Calculated properties

Formula & Symmetry & Case & Theory & Average DOS within approximately ±0.2 eV of the Fermi level [states/eV per atom] \\
\hline
ordered FeTe$_{0.5}$Se$_{0.5}$S & Pm, #6 & at a pressure of 12 GPa & AM05 & 0.168 \\